DFT-r2SCAN run on HfZr₂N in Cmc2₁, single copper impurity atom finished: solution energy of Cu = 1.62 eV, Cu dissolution enthalpy under solute-saturated conditions = 2.19 eV, change in supercell volume due to one Cu atom = 11.2 Å³, change in heat of solution ΔH_sol on going from the elemental reference to saturation = 0.57 eV
DFT-r2SCAN run on Zr₅Si₄ in P4₁2₁2, single copper impurity atom finished: solution energy of Cu = 0.85 eV, Cu dissolution enthalpy under solute-saturated conditions = 1.04 eV, change in supercell volume due to one Cu atom = 0.8 Å³, change in heat of solution ΔH_sol on going from the elemental reference to saturation = 0.19 eV
DFT-r2SCAN run on Ti₈C₂N₃ in C2/m, single copper impurity atom finished: solution energy of Cu = 1.84 eV, Cu dissolution enthalpy under solute-saturated conditions = 1.87 eV, change in supercell volume due to one Cu atom = -0.9 Å³, change in heat of solution ΔH_sol on going from the elemental reference to saturation = 0.03 eV
DFT-r2SCAN run on A15 Nb3Ge in Pm-3n, dilute Cu solute finished: solution energy of Cu = 0.33 eV, Cu dissolution enthalpy under solute-saturated conditions = 0.36 eV, change in supercell volume due to one Cu atom = -1.3 Å³, change in heat of solution ΔH_sol on going from the elemental reference to saturation = 0.03 eV
DFT-r2SCAN run on ordered TiGe₀.₅Si₁.₅ in C222₁, single copper impurity atom finished: solution energy of Cu = 1.01 eV, Cu dissolution enthalpy under solute-saturated conditions = 1.13 eV, change in supercell volume due to one Cu atom = -0.2 Å³
DFT-r2SCAN run on Ti₄N₅ in I4/m, single copper impurity atom finished: solution energy of Cu = 1.84 eV, Cu dissolution enthalpy under solute-saturated conditions = 1.84 eV, change in supercell volume due to one Cu atom = 4.0 Å³, change in heat of solution ΔH_sol on going from the elemental reference to saturation = 0.00 eV
DFT-r2SCAN run on Ta₂Nb₂Pd in Fmmm, single copper impurity atom finished: solution energy of Cu = -0.04 eV, Cu dissolution enthalpy under solute-saturated conditions = -0.02 eV, change in supercell volume due to one Cu atom = -2.5 Å³, change in heat of solution ΔH_sol on going from the elemental reference to saturation = 0.02 eV
DFT-r2SCAN run on V₈GaC₄ in C2/m, single copper impurity atom finished: solution energy of Cu = 0.53 eV, Cu dissolution enthalpy under solute-saturated conditions = 0.53 eV, change in supercell volume due to one Cu atom = -1.4 Å³, change in heat of solution ΔH_sol on going from the elemental reference to saturation = 0.00 eV
DFT-r2SCAN run on TaV₂C₂ in R3̄m, single copper impurity atom finished: solution energy of Cu = 1.68 eV, Cu dissolution enthalpy under solute-saturated conditions = 1.68 eV, change in supercell volume due to one Cu atom = 7.0 Å³, change in heat of solution ΔH_sol on going from the elemental reference to saturation = 0.00 eV
DFT-r2SCAN run on Ta₂MoBe₂ in P4/mbm, single copper impurity atom finished: solution energy of Cu = 0.32 eV, Cu dissolution enthalpy under solute-saturated conditions = 0.42 eV, change in supercell volume due to one Cu atom = -2.8 Å³, change in heat of solution ΔH_sol on going from the elemental reference to saturation = 0.10 eV
DFT-r2SCAN run on FeB-type HfB in Pnma, dilute Cu solute finished: solution energy of Cu = 0.89 eV, Cu dissolution enthalpy under solute-saturated conditions = 1.35 eV, change in supercell volume due to one Cu atom = 9.1 Å³, change in heat of solution ΔH_sol on going from the elemental reference to saturation = 0.46 eV
DFT-r2SCAN run on RuRh₅ in Cmmm, single copper impurity atom finished: solution energy of Cu = 0.16 eV, Cu dissolution enthalpy under solute-saturated conditions = 0.16 eV, change in supercell volume due to one Cu atom = -1.3 Å³, change in heat of solution ΔH_sol on going from the elemental reference to saturation = 0.00 eV
DFT-r2SCAN run on Co₃Ir₅ in C2/c, single copper impurity atom finished: solution energy of Cu = 0.31 eV, Cu dissolution enthalpy under solute-saturated conditions = 0.31 eV, change in supercell volume due to one Cu atom = -2.2 Å³, change in heat of solution ΔH_sol on going from the elemental reference to saturation = 0.00 eV